Compound & System & Functional & Remark & Trap level E$_{t}$(0/-1) referenced to E$_{V}$ of orthorhombic Hf$_{0.5}$Zr$_{0.5}$O$_{2}$ [eV] \\
\hline
near-interface H interstitial in the o-Hf$_{0.5}$Zr$_{0.5}$O$_{2}$(100)/a-SiO$_{2}$ stack & 2.7 Å into the amorphous SiO2 from interface 2, bonded to 1 O at charge +1, bonded to 1 Si + 1 Zr at charge -1 & HISS & one site in one model; a metastable level in HSE06; its depth differs with its charge; the same calculation in HSE06 missed its lab check & 3.03 \\